PET-MAD-S 1.6 (machine-learned potential) gives YSc4BN6 (P2/m) a lowest optical phonon at the zone centre (negative if imaginary) of -647.5 cm⁻¹.

PET-OMat-S (machine-learned potential) predicts that Ga3AlBP5 (R3m) has a lowest optical phonon at the zone centre (negative if imaginary) of 60.27 cm⁻¹.

PET-OMat-S (machine-learned potential) predicts that Ga2BNAs2 (P3m1) has a lowest optical phonon at the zone centre (negative if imaginary) of 47.67 cm⁻¹.

SevenNet-0 (machine-learned potential) predicts that Hf3CrN4 (R-3m) has a lowest optical phonon at the zone centre (negative if imaginary) of 58.01 cm⁻¹.

PET-OMat-S+D3(BJ) (machine-learned potential) gives C10H6N2O4 (P-1) a lowest optical phonon at the zone centre (negative if imaginary) of 60.46 cm⁻¹.

r2SCAN meta-GGA gives Li2ZnTi3O8 (P213) (-1.6% biaxial strain in the (001) plane) a lowest optical phonon at the zone centre (negative if imaginary) of 98.36 cm⁻¹, a mean electronic relative permittivity of 4.611 and a long-wavelength refractive index (mean over directions) of 2.147.

PET-MAD-S 1.6+D3(BJ) (machine-learned potential) gives TeAsI (P3m1) a lowest optical phonon at the zone centre (negative if imaginary) of 67.36 cm⁻¹.

MACE-MPA-0+D3(BJ) (machine-learned potential) gives ScSeCl (Pmmn) a lowest optical phonon at the zone centre (negative if imaginary) of 78.37 cm⁻¹.

PET-OMAD-S (machine-learned potential) gives Ag2HgSiS3Te (Cm) a lowest optical phonon at the zone centre (negative if imaginary) of 29.94 cm⁻¹.

MACE-MPA-0 (machine-learned potential) predicts that CaFeNiSi2 (I-4m2) has a lowest optical phonon at the zone centre (negative if imaginary) of 164.9 cm⁻¹.

MACE-MPA-0 (machine-learned potential) gives VIr2Zn (P4/mmm) a lowest optical phonon at the zone centre (negative if imaginary) of 75.97 cm⁻¹.

rVV10 predicts that C8H6S2 (P2_1/c) (shear strain of +2.4% between the [001] and [010] directions) has a lowest optical phonon at the zone centre (negative if imaginary) of 35.29 cm⁻¹.

DFT (PBEsol) gives BaLaPt (P4/nmm) a lowest optical phonon at the zone centre (negative if imaginary) of 25.48 cm⁻¹.

PET-OMat-S (machine-learned potential) gives Rh4AuCd3 (P4/mmm) a lowest optical phonon at the zone centre (negative if imaginary) of 12.17 cm⁻¹.

DFT-LDA gives ZnAl2HfN4 (I-42m) a lowest optical phonon at the zone centre (negative if imaginary) of 171.4 cm⁻¹.

MACE-MPA-0 (machine-learned potential) predicts that SnHgZn2S4 (I-42m) has a lowest optical phonon at the zone centre (negative if imaginary) of 39.80 cm⁻¹.

MACE-MPA-0 (machine-learned potential) gives CaCoSb2 (P4/nmm) a lowest optical phonon at the zone centre (negative if imaginary) of -34.20 cm⁻¹.

MACE-MPA-0 (machine-learned potential) gives EuMgSb (I4/mmm) a lowest optical phonon at the zone centre (negative if imaginary) of 54.58 cm⁻¹.

PET-OMAD-S (machine-learned potential) gives BaIn4As2 (C2/m) a lowest optical phonon at the zone centre (negative if imaginary) of 37.47 cm⁻¹.

DFT (PBEsol) gives UCuSb (P6_3/mmc) (remark: doubtful: this method may have relaxed the cell to another structure than the given one) a lowest optical phonon at the zone centre (negative if imaginary) of 47.57 cm⁻¹.

DFT (PBEsol) predicts that Ti5Ag3 (P4/mmm) has a lowest optical phonon at the zone centre (negative if imaginary) of 62.69 cm⁻¹.

MACE-MPA-0 (machine-learned potential) predicts that Rh3Ni5 (Cmmm) has a lowest optical phonon at the zone centre (negative if imaginary) of 103.3 cm⁻¹.

MACE-MPA-0 (machine-learned potential) predicts that Ca2LuCo7P3 (I-4m2) has a lowest optical phonon at the zone centre (negative if imaginary) of 63.78 cm⁻¹.

r2SCAN meta-GGA predicts that Sr2PbSb2 (Cmc2_1) has a lowest optical phonon at the zone centre (negative if imaginary) of 39.01 cm⁻¹.